DFT results

formula & space group & method & bulk modulus K [GPa] \\
\hline
Zr$_{6}$SiAs$_{2}$ & P$\bar{6}$2m, no. 189 & r²SCAN & 134 \\